According to ωB97M-V/SMD//B3LYP-D4, the aqueous cleavage of the Si-Ge bond of SiH(GeH3)2-GeH3 (a cluster model of SiGe) by F⁻ (3 further explicit waters, etchant at 1 mol/L, associative path) (remark: this method missed its lab check) has a reactant complex (RC) electronic energy relative to infinitely separated reactants of -24.3 kJ/mol, an electronic energy change from the separated reactants to the first transition state (forming the Si-F bond) of 3.0 kJ/mol, a relative electronic energy of the first intermediate (adduct, separated reactants = 0) of -12.0 kJ/mol, an electronic energy of the second intermediate (bond cleaved, new group on the central atom) relative to the separated reactants of 14.8 kJ/mol, an electronic energy of the third transition state relative to the separated reactants (Si-O forms and H transfer) of 43.5 kJ/mol and an electronic energy of the post-reaction complex with respect to the separated reactants of -61.2 kJ/mol.
At the PBE0-D3(BJ)/SMD//B3LYP-D4 level, the aqueous cleavage of the Ge-O bond of GeF3-OSiH3 (a cluster model of SiGe's oxide) by H2O2 (keeping its O-O bond) (microsolvated by 3 extra waters, 1 mol/L etchant, associative route) (remark: this method missed its lab check; the change with temperature is unreliable) shows a log10(k_Eyring/s⁻¹) per bond at 80 °C with 1 mol/L etchant of 6.2.
According to scalar-relativistic CCSD(T), a single gas-phase pair of neutral Mn and Ru atoms (lowest electronic state found, classical scattering, repulsive part of the potential, vs. center-of-mass energy) (remark: not checked against measurements; less sure, as one determinant describes the pair poorly) has a diffusion cross section at 100 eV of 3.59 Å², a diffusion cross section at 300 eV of 2.35 Å², a diffusion cross section at 1000 eV of 1.36 Å² and a diffusion cross section at 3000 eV of 0.720 Å².
At the r2SCAN level, carbon on the oxygen site in Al5Y3O12 garnet shows a number of unpaired electrons in the -2 charge state of 0.0.